GLLB-SC gives Ge2STe [R3m] (at 6 GPa) a calculated minimum direct energy gap of 0.379 eV.
rVV10 predicts that cubic Ta2TiIr [Fm-3m] has a stiffness matrix element C44 of 78.54 GPa, a Poisson's ratio νH in the Hill approximation of 0.336, a longitudinal sound velocity vl (polycrystalline) of 4.637 km s⁻¹, a polycrystalline transverse sound velocity of 2.306 km s⁻¹ and an elastic Debye temperature θD of 301.3 K.
r2SCAN predicts that ZrAgAl [P-6m2] (+0.75% uniaxial strain along [0001]) has an average transverse strain of -0.218 %.
r2SCAN gives tetragonal Mg4RhAg [P4/mmm] (at 4.5 GPa) a V/N of 16.9 Å3/atom.
PET-OMat-S (machine-learned potential) predicts that hexagonal Co2Ir [P-6m2] (remark: not the ground state) has a softest optical mode frequency at q = 0 (negative if unstable) of 61.03 cm-1.
GFN1-xTB (tight binding) gives orthorhombic GaAl3PAs3 [Amm2] (-3% biaxial strain parallel to (001)) a V/N of 21.3 Å3/atom.
r2SCAN+D4 gives tetragonal Cd2SiS4 [I-42m] ([100] axis strained uniaxially by +1%) a calculated band-gap energy of 2.57 eV.
HSE12 gives tetragonal Ti2ZnSn [I4/mmm] a V/N of 17.0 Å3/atom.
WC gives tetragonal Cu3Al3SiSe8 [P-4] a direction-averaged hole mass mh (harmonic mean) of 0.528 m0.
HSE06 gives cubic cesium potassium antimonide [Fm-3m] (-3% biaxial (001) strain at constant perpendicular cell length) a calculated minimum direct energy gap of 1.853 eV. In experiments on CsK2Sb (cubic, AlCu2Mn type, Fm-3m), the band gap is 1.0 eV (p-type).
r2SCAN predicts that tetragonal Ti2InSi [P4/mmm] (remark: doubtful) has a mean magnitude of the group velocity on the Fermi surface of 3.630 10⁵ m/s.
r2SCAN predicts that Ba2PdAuP2 [P-6m2] has a bulk modulus of 69 GPa.
PBEsol predicts that monoclinic PbBe3TeSSe2 [Cm] (remark: doubtful) has a direction-averaged hole mass mh (harmonic mean) of 0.544 m0.
PBEsol+D3(BJ)-ATM+SOC predicts that cubic Fr2TlInI6 [Fm-3m] has an electron effective mass m* of 0.20 m0.
r2SCAN+rVV10 gives monoclinic Sn2PtS3Se3 [Cm] (at 1 GPa) a maximum distance from Pt to its first-shell neighbors of 2.518 angstrom and a relative change in volume ΔV/V0 of -3.263 %.
HSE06 gives orthorhombic Ba4SiGeO8 [Pmn2_1] (at 8 GPa) a calculated band-gap energy of 6.59 eV.